{"compound": "aqueous [RuO4]", "system": "tetrahedral, singlet", "method": "B3LYP-D4/C-PCM with no outer waters", "Ru–O_oxo distance [Å]": 1.680}